HSE06+D3(BJ) predicts that LaIBr [P2₁/m, no. 11] has a calculated energy gap of 0.00 eV.